Simulation summary

- Zr2Pd4ZnAl (P-3m1), (10-10) surface, 11.1 Å film: DFT-PBEsol γ_surf 2.18 J m⁻²
- Ti3Ni (Cmcm), (001)-oriented surface, t_film = 4.1 Å: HSE12s (remark: doubtful: it includes the strain energy of another functional's geometry) γ_surf 2.04 J m⁻²
- SrMgLaIn (F-43m), (110)-oriented surface, t_film = 8.4 Å: r²SCAN+rVV10 γ_surf 0.79 J m⁻²
- Sr2HfPbO6 (P21/c), (010) surface, 8.8 Å film: HISS (remark: doubtful: it includes the strain energy of another functional's geometry) γ_surf 1.25 J m⁻²
- Cu2SiS2Se (Imm2), (010)-oriented surface, t_film = 5.5 Å: hybrid DFT (HSE06) γ_surf 0.27 J m⁻²
- Zr2Mo3Si4 (P2_1/c), (010)-oriented surface, t_film = 10.1 Å: DFT (r2SCAN) γ_surf 2.36 J m⁻²
- TiAu2Zn2 (Cmcm), (001)-oriented surface, t_film = 6.5 Å: BEEF-vdW γ_surf 1.14 J m⁻²
- ZrIrP (Pnma), (100) surface, 9.7 Å film: DFT-PBEsol γ_surf 2.68 J m⁻²